When HfNi₆Sn [P6̄m2] is calculated with HSE12, the electronic density of states near the Fermi level (within about 0.2 eV) is 0.259 states/eV per atom.
When A15 V₃Au (-1.2% biaxial strain in the (001) plane) is calculated with r2SCAN (remark: doubtful: the average over energy may be far from the value at the Fermi level itself, and can even change the other way), the electronic density of states near the Fermi level (within about 0.2 eV) is 1.612 states/eV per atom.
We ran PBEsol on LaOs₂Al₂B [P4/mmm] and found that its electronic density of states near the Fermi level (within about 0.2 eV) is 0.340 states/eV per atom, its shear modulus (VRH average) is 108.8 GPa, its VRH Young's modulus is 266.3 GPa, its C11 is 394.2 GPa, its C12 is 96.57 GPa and its C13 is 60.40 GPa.
We ran LAK on Y2ScGa6 [P6/mmm] and found that its electronic density of states near the Fermi level (within about 0.2 eV) is 0.409 states/eV per atom.
We ran LDA on Al₃B₂As₄Sb [R3m] and found that its electronic density of states near the Fermi level (within about 0.2 eV) is 0.093 states/eV per atom.
We ran PBEsol+SOC on MnNiPdSe₆ [P312] (remark: not the ground state) and found that its electronic density of states near the Fermi level (within about 0.2 eV) is 0.422 states/eV per atom, its maximum atom-resolved spin moment is 2.877 μ_B and its maximum magnitude of the site-projected orbital moment is 0.034 μ_B.
We ran r²SCAN+D3(BJ) on Au₃SF₂ [Immm] (+2.4% uniaxial strain along [100], other dimensions held) and found that its electronic density of states near the Fermi level (within about 0.2 eV) is 0.222 states/eV per atom, its E(ε) − E(0) is 3.440 meV per atom and its axial stress under uniaxial loading (tensile positive) is 2.767 GPa.
We ran MS-PBEl on HfTaNbC2 [Imm2] (-1% biaxial strain in the (001) plane) and found that its electronic density of states near the Fermi level (within about 0.2 eV) is 0.278 states/eV per atom.